Q: What does TM give for As$_3$SbTe$_6$ in P2$_1$/m (+2.4% biaxial strain in the (001) plane)?
A: The hole effective mass (harmonic mean over directions) is 0.415 m_e.

Task: estimate the LDA result for Hf2CN4 in P-3m1 (+3% biaxial strain in the (0001) plane, other dimensions held).
Answer: hole effective mass (harmonic mean over directions) 1.078 m_e, E$_{strained}$ − E$_{unstrained}$ 24.76 meV/atom and average in-plane stress (tensile positive) 11.16 GPa

Q: What does rev-vdW-DF2 give for SeTe$_2$ in P6$_3$mc (+3% uniaxial strain along [0001])?
A: The hole effective mass (harmonic mean over directions) is 0.263 m_e, the E$_{strained}$ − E$_{unstrained}$ is 2.237 meV/atom and the uniaxial stress (+ tensile, − compressive) is 0.789 GPa.

Q: What does r²SCAN give for HgMg$_3$STe$_3$ in R3m?
A: The hole effective mass (harmonic mean over directions) is 0.257 m_e.

Task: estimate the vdW-DF2 result for CSe$_2$ in Pa$\bar{3}$.
Answer: hole effective mass (harmonic mean over directions) 1.387 m_e

Q: What does GGA-PBEsol give for Ca$_2$Mg$_2$Se$_5$Sn in I4mm (on the lattice of Pb2SnMg2Se5) (remark: doubtful: the gap is so narrow that the bands may be inverted)?
A: The hole effective mass (harmonic mean over directions) is 0.107 m_e.

Q: What does vdW-DF give for O$_4$Pb$_2$Zr in I4/mmm (remark: doubtful)?
A: The hole effective mass (harmonic mean over directions) is 0.560 m_e.

Task: estimate the LDA result for C18H12 in C2/c (at 2 GPa).
Answer: hole effective mass (harmonic mean over directions) 1.647 m_e

Q: What does GGA-PBEsol give for ordered Sn$_{0.8}$Ge$_{0.2}$Te in I4 (+1% biaxial strain in the (001) plane) (remark: doubtful: the gap is so narrow that the bands may be inverted)?
A: The hole effective mass (harmonic mean over directions) is 0.139 m_e.

Task: estimate the GGA-PBEsol result for C$_3$IrNP$_2$Sr$_3$ in Pm (remark: doubtful: the gap is so narrow that the bands may be inverted).
Answer: hole effective mass (harmonic mean over directions) 0.618 m_e

Q: What does PBEsol+D3(BJ) give for K3SF in Pm-3m?
A: The hole effective mass (harmonic mean over directions) is 0.917 m_e, the G$_H$ is 18.14 GPa, the polycrystalline Young's modulus (Hill) is 45.54 GPa, the elastic stiffness c11 is 74.78 GPa and the elastic stiffness c12 is 9.13 GPa.

Q: What does r²SCAN give for AlBHgO$_6$Sn in R3 (remark: doubtful)?
A: The hole effective mass (harmonic mean over directions) is 1.875 m_e.

Q: What does MGGAC give for Al$_2$GaTe$_3$ in C2/m?
A: The hole effective mass (harmonic mean over directions) is 0.643 m_e.

Task: estimate the TASK result for double perovskite GeLa$_2$MgO$_6$ (-3% biaxial strain in the (0001) plane) (remark: doubtful).
Answer: hole effective mass (harmonic mean over directions) 1.666 m_e

Task: estimate the GGA-PBEsol result for HgMg$_2$S$_5$Zn$_2$ in I$\bar{4}$m2 (on the lattice of Mg2HgZn2Se5).
Answer: hole effective mass (harmonic mean over directions) 0.480 m_e

Task: estimate the r²SCAN result for Br$_6$CaRbSb in P312 (remark: doubtful).
Answer: hole effective mass (harmonic mean over directions) 8.607 m_e

Task: estimate the GGA-PBEsol result for Cl$_8$K$_2$PdZn$_2$ in C2/m (remark: doubtful).
Answer: hole effective mass (harmonic mean over directions) 2.751 m_e

Task: estimate the GGA-PBEsol result for Ba2BiI in R-3m.
Answer: hole effective mass (harmonic mean over directions) 0.449 m_e, G$_H$ 12.12 GPa, polycrystalline Young's modulus (Hill) 30.60 GPa, elastic stiffness c11 41.46 GPa and elastic stiffness c12 13.53 GPa

Task: estimate the LDA result for C$_2$Cl$_3$N in P2$_1$/c (at 1.5 GPa).
Answer: hole effective mass (harmonic mean over directions) 2.931 m_e

Q: What does GGA-PBEsol give for Fr$_2$H$_4$Ni in I4/mmm (at 4.5 GPa) (remark: doubtful)?
A: The hole effective mass (harmonic mean over directions) is 5.153 m_e.

Task: estimate the r2SCAN+D3(BJ) result for C$_7$H$_5$IO$_2$ in P2$_1$.
Answer: hole effective mass (harmonic mean over directions) 1.926 m_e

Task: estimate the r²SCAN result for AlGa$_2$In$_2$Sb$_5$ in C222$_1$.
Answer: hole effective mass (harmonic mean over directions) 0.077 m_e and energy difference ΔE with respect to the I$\bar{4}$m2 ordered configuration -1.984 meV/atom

Task: estimate the GGA-PBEsol result for alpha-cristobalite O$_2$Si (+4.5% shear strain between [001] and [100]) (remark: doubtful: two programs disagree under PBEsol).
Answer: hole effective mass (harmonic mean over directions) 1.839 m_e

Task: estimate the GGA-PBEsol result for F$_4$MnNa$_2$ in Fmmm (remark: doubtful).
Answer: hole effective mass (harmonic mean over directions) 5.289 m_e

Q: What does GGA-PBEsol give for Bi$_2$ClS$_4$Y in C2/m (at 1.5 GPa)?
A: The hole effective mass (harmonic mean over directions) is 0.692 m_e.

Q: What does rVV10 give for C$_6$H$_4$INO in P2$_1$ (remark: doubtful)?
A: The hole effective mass (harmonic mean over directions) is 3.572 m_e.

Task: estimate the MS-B86bl result for BaH$_4$O$_4$P$_2$ in Ccce (+1% uniaxial strain along [001], other dimensions held).
Answer: hole effective mass (harmonic mean over directions) 1.560 m_e

Task: estimate the mBJ result for Ca$_2$CdO$_6$U in Fm$\bar{3}$m (remark: doubtful).
Answer: hole effective mass (harmonic mean over directions) 1.238 m_e

Task: estimate the r²SCAN result for AlB4N5 in I-4 (+3% uniaxial strain along [001]).
Answer: hole effective mass (harmonic mean over directions) 0.581 m_e, E$_{strained}$ − E$_{unstrained}$ 10.03 meV/atom and uniaxial stress (+ tensile, − compressive) 16.56 GPa

Task: estimate the GGA-PBEsol result for ordered CdS$_{0.125}$Se$_{0.875}$ in P3m1.
Answer: hole effective mass (harmonic mean over directions) 0.186 m_e

Task: estimate the GGA-PBEsol result for O$_3$SrZn$_2$ in Immm.
Answer: hole effective mass (harmonic mean over directions) 1.006 m_e, G$_H$ 56.98 GPa, polycrystalline Young's modulus (Hill) 149.2 GPa, Poisson's ratio (Voigt–Reuss–Hill average) 0.309 and longitudinal wave speed c$_L$ in a polycrystal 5.861 km s⁻¹

Task: estimate the r²SCAN result for cubic NaO$_3$Ta (remark: doubtful).
Answer: hole effective mass (harmonic mean over directions) 1.589 m_e